Simulation summary

We ran DFT-r2SCAN on Cl replacing Se (Cl_Se) in Ag2CdSnSe4 in #121 (1/20 substitution) and found that its a is 6.030 Å, its unit cell dimension c is 12.41 Å, its average distance from the dopant site to its 4 nearest neighbors is 2.797 Å and its volumetric strain based on volume per atom is 0.576 %. When Sb replacing Se (Sb_Se) (site 1 of 6) in NbMo3Se6Te2 in #1 (1/12 substitution) is calculated with DFT (LDA) (remark: doubtful: the average over energy may be far from the value at the Fermi level itself, and can even change the other way), the electronic density of states near the Fermi level (within about 0.4 eV) is 0.455 states/eV per atom.